Simulation summary

At the PBE level, RuAl2 [I4/mmm] shows a lowest zone-center optical phonon frequency (negative if imaginary) of 244.6 cm^-1.
At the GFN1-xTB (tight binding) level, ordered Ge0.75Si0.25 [R-3m] (+0.5% biaxial strain in the (0001) plane) shows a lowest zone-center optical phonon frequency (negative if imaginary) of 46.04 cm^-1.
According to PBE, Mg2AsCl [R3m] has a lowest zone-center optical phonon frequency (negative if imaginary) of 57.29 cm^-1.
According to PBEsol, CoAl2 [P-3m1] (at 8 GPa) has a lowest zone-center optical phonon frequency (negative if imaginary) of 187.8 cm^-1.